Simulation summary

| crystal | space group | method | remark | result |
|---|---|---|---|---|
| rock-salt HfN | Fm-3m | DFT (PBE) | without LO-TO splitting | top zone-centre optical mode 487 cm⁻¹ |
| Rb4IBr3 | Pm-3m | DFT (PBEsol) | - | hole eff. mass (directional harmonic avg.) 1.183 m0; G_Hill 6.40 GPa; Young's modulus (Voigt–Reuss–Hill average) 16.48 GPa; highest Γ-point phonon frequency of the simulation cell 106.2 cm⁻¹; alloy formation enthalpy from the Fm-3m parent compounds RbI and RbBr 13.38 meV atom⁻¹; Poisson's ratio (Hill) 0.287 |